Computed values

r²SCAN predicts that an O atom (bonded to 3 Ga; 2.84 Å from the defect) at interstitial H (charge -1; as H on metal; nearest metals Ga at 1.5 Å, Ga at 2.7 Å, Ga at 2.9 Å, In at 3.2 Å and Ga at 3.3 Å) in amorphous In-Ga oxide (In:Ga = 1:5) (remark: such values missed their lab check; a learned potential made the glass; usually not the lowest form at this charge; includes a lasting rearrangement of the glass) has a ¹⁷O C_Q of 5.11 MHz and an EFG tensor asymmetry of 0.35.